Computed values

- Au2PTe3I2 [Pm]: PBEsol (remark: doubtful: the cell and its end members may not have kept one structure) mixing enthalpy with respect to Pmma AuTe2I and Pmma AuP2I 15.07 meV atom⁻¹